Simulation summary

c-[C(C(C)(CH3))CHCHC(C)CHCH]* → c-[C(C(C)(CH3))CHCC(C)CHCH]* + H* on Ru(10-11) by r2SCAN+rVV10//rev-vdW-DF2 (remark: not checked against measurements) => reaction energy (each species adsorbed separately) -0.04 eV
reaction Mo((CH3)3CN)2(N(CH3)2)* → Mo((CH3)3CN)2* + N(CH3)2* on Mo(110) by rev-vdW-DF2 (remark: this method puts whole depositions too far uphill; a ligand is bound by another atom than usual) => reaction energy (each species adsorbed separately) -0.83 eV